First-principles data

oxygen vacancy (V_O) in a-InGaZnO4, 168-atom supercell, sample 6 | HISS + transition-state theory with r2SCAN prefactors (remark: a learned potential made the glass; not checked against measurements; the highest saddle's energy is only estimated) | log10(D [cm²/s]) (q = +2, T = 100 °C): -21.8 | log10(D [cm²/s]) (q = +2, T = 200 °C): -17.7 | log10(D [cm²/s]) (q = +2, T = 300 °C): -15.0 | log10(D [cm²/s]) (q = +2, T = 400 °C): -13.0